Simulation summary

| crystal | system | functional | remark | molecular adsorption energy (negative if bound) [eV] |
|---|---|---|---|---|
| clean TiN(100) | hexafluoroacetylacetone (enol) adsorbed, 1.16 nm² cell | r2SCAN+rVV10 | not checked against measurements | -3.35 |